When lithium zirconium bromide (Li₂ZrBr₆) [P-31m] is calculated with rev-vdW-DF2, the orientationally averaged effective hole mass (harmonic average) is 0.914 m0, the G_VRH is 9.72 GPa, the Young's modulus (Voigt–Reuss–Hill average) is 24.28 GPa, the C11 is 41.81 GPa and the C12 is 11.55 GPa.
We ran SOGGA on barium strontium lead telluride (BaSrPb₂Te₄) [P2/m] and found that its orientationally averaged effective hole mass (harmonic average) is 0.310 m0, its G_VRH is 20.88 GPa, its Young's modulus (Voigt–Reuss–Hill average) is 53.27 GPa, its Poisson's ratio (Voigt–Reuss–Hill average) is 0.276 and its longitudinal wave velocity of the polycrystalline aggregate is 3.183 km/s.